Computed values

Formula & Symmetry & Theory & Volume per atom [Å³ per atom] \\
\hline
ScLiGaAl & Pmmm, #47 & AM05 & 17 \\